## wurtz-kesterite Ag₂CdSnS₄
r2SCAN meta-GGA results
remark: signs depend on the cell's orientation
second-harmonic coefficient (d11): 26.0 pm/V
second-harmonic coefficient (d31): 10.2 pm/V
second-harmonic coefficient (d32): -10.0 pm/V
second-harmonic coefficient (d12): -9.15 pm/V
second-harmonic coefficient (d13): -5.28 pm/V
second-harmonic coefficient (d33): 3.72 pm/V

## MgGa2Te2Se2 (C2)
r2SCAN meta-GGA results
remark: signs depend on the cell's orientation
second-harmonic coefficient (d16): -47.6 pm/V
second-harmonic coefficient (d23): 39.3 pm/V
second-harmonic coefficient (d14): -7.44 pm/V
second-harmonic coefficient (d22): 0.22 pm/V